Compound	Symmetry	Case	Functional	Average DOS within approximately ±0.2 eV of the Fermi level [states/eV per atom]	Spin polarization P close to the Fermi level [%]	Highest spin moment of any atom [Bohr magnetons]	Strain energy E_s [meV/atom]	avg. in-plane stress (+ = tension) [GPa]
Sn2MoS4Se2	C2/m	biaxially strained by +1% in the (001) plane	r2SCAN+rVV10	0.219	70.05	1.667	2.073	1.359